DFT results

We ran ωB97X-D3(BJ) on the product complex of the gas-phase ligand exchange TiHBr3 + AlH3 → TiH2Br2 + AlH2Br (singlet) and found that its separation of the aluminum and bromine atoms between which the reaction forms a bond is 2.25 Å and its aluminum-bromine bond order from Mayer analysis for the bond that the reaction forms is 1.17. We ran ωB97X-D3(BJ) on the saddle point for the gas-phase SiHBr3 + AlH3 → SiH2Br2 + AlH2Br ligand-exchange reaction (singlet path) and found that its length of the forming Al–Br bond is 2.38 Å and its forming-bond Al-Br Mayer BO is 0.72.